We ran RPBE ΔSCF on r2SCAN+rVV10 geometries on a C atom (in CH3; bonded to 3 H, and to 3 Cu of the surface) of the adsorbed product of the step Pt(MeCp)Me3 → Pt(MeCp)Me2* + Me* on clean (111) surface of copper (adsorbed at a surface density of 1.14 × 10¹⁴ per cm²) (remark: not checked against measurements; the product may have lower forms) and found that its core-level C 1s binding-energy shift (relative to C bonded to 3 H and C in gaseous Pt(MeCp)Me3, after adding the adsorbate-free surface's work function) is -2.26 eV. We ran HSE06 ΔSCF on r2SCAN+rVV10 geometries on a C atom (in C4H12NSi; bonded to 3 H and N; one of 2 alike) of the adsorbed product of the step O-H* + SiMe2(NMe2)2 → O-SiMe2(NMe2)* + HNMe2 on amorphous SiO2 with a surface OH density of 4.1 nm⁻² (adsorbed at a surface density of 0.69 × 10¹⁴ per cm²) (remark: not checked against measurements; one small patch, and a learned potential made the glass; the surface is metastable, as it has a lower form; the product may have lower forms) and found that its C 1s core-level binding energy minus that of C bonded to 3 H and one N in SiMe2(NMe2)2(g) is 0.22 eV.